DFT results

According to ωB97X-D3(BJ), the transition state of the gas-phase ligand exchange Rh(Me-amd)(CO)2 + AlCl3 → RhCl(CO)2 + Al(Me-amd)Cl2 (singlet path, step 1 of 2; Me-amd: N,N'-dimethylacetamidinate) has a magnitude of the imaginary frequency of 76 cm-1 and a total Hirshfeld charge on the first reactant's atoms of 0.30 e.